Computed values

Q: What does DFT (PBE) give for orthorhombic WNbGe2Si2 (space group Amm2)?
A: The calculated Eg is 0.00 eV.